DFT results

According to HSE06 ΔSCF on r²SCAN geometries, an O atom (of a hydroxyl; neighbours Zn at 1.94 Å (which has 4 O), Zn at 2.13 Å (3 O), In at 2.17 Å (6 O); H at 0.972 Å; 0.97 Å from the defect) at interstitial H (charge -1; as a hydroxyl; nearest metals Zn at 2.4 Å, In at 2.5 Å, Zn at 2.5 Å, Zn at 2.9 Å and Ga at 3.1 Å) in amorphous InGaZnO4 of low density (4.75 g/cm³) (remark: a learned potential made the glass; metals trap two of the electrons, and in HSE06 such forms are almost never as stable as charge +1; without the cell's charged background, about 0.2 eV higher per unit of positive charge) has an O 1s core-level shift (CLS) from the mean O binding energy in the pristine film of 2.10 eV.
At the HSE06 ΔSCF on r²SCAN geometries level, an O atom (neighbours Zn at 1.95 Å (which has 4 O), Zn at 2.04 Å (4 O), In at 2.21 Å (5 O), In at 2.23 Å (6 O)) in amorphous indium zinc oxide with an atomic In:Zn ratio of 1:1 (undefected host, quenched structure no. 3) (remark: not checked against measurements; a learned potential made the glass) shows an O 1s core-level shift (CLS) from the mean O binding energy in the pristine film of -0.17 eV.
At the PBEsol ΔSCF on r²SCAN+rVV10 geometries level, an O atom (in H3O3Si; bonded to 2 O) of the adsorbed product of the step O-SiH3* + O3 → O-SiH2(OOOH)* (earlier: SiH3(NiPr2) binds at O-H and loses NiPr2 as HNiPr2) on OH-terminated α-cristobalite SiO2(101) bearing 4.9 single Si–OH groups per square nanometer (areal coverage of 0.61 per square nanometer) (remark: not checked against measurements; the product may have lower forms; less sure, as electrons probably drifted into a level that the hole pulls down) shows a core-level O 1s binding-energy shift (relative to O bonded to 2 O in gaseous O3) of -6.19 eV.
According to r²SCAN ΔSCF, interstitial O in wurtzite ZnO (P63mc) (charge 0, atom: O with 1 O at 1.47 Å and 2 Zn at 1.94 Å, part of the defect) (remark: such values missed their lab check) has an O 1s binding energy shift with respect to the pristine bulk of 1.29 eV, an initial-state contribution to the O 1s core-level shift relative to the perfect crystal of 0.96 eV and a final-state contribution to the O 1s core-level shift relative to the perfect crystal of 0.33 eV.